Simulation summary

compound & symmetry & system & theory & theoretical VBM–CBM gap [eV] \\
\hline
Ni$_{9}$Fe$_{2}$Ge & P4/mmm & - & optB88-vdW & 0.00 \\
Zr3NbMg2C2 & P-3m1 & P3m1 order with 0% unlike pairs & HSE03 & 0.00 \\
C9H7N5 & P-1 & at 3 GPa & GW (G0W0@r2SCAN) & 5.86 \\
GaIr & P6$_{3}$/mmc & - & rSCAN & 0.00 \\
C$_{3}$H$_{4}$I$_{2}$O$_{2}$ & P2$_{1}$/c & - & HSE06+D3 & 3.98 \\
Mg$_{2}$Pb$_{5}$Se$_{2}$Te$_{5}$ & R3m & under biaxial strain of +0.5% in the (0001) plane & r2SCAN & 0.81 \\
SnC9Si2 & P-4m2 & +3.6% uniaxial strain along [110], other dimensions held & PBEsol & 0.00 \\
C$_{6}$H$_{14}$P$_{4}$O$_{4}$Te$_{2}$ & P$\bar{1}$ & - & r2SCAN0 & 1.96 \\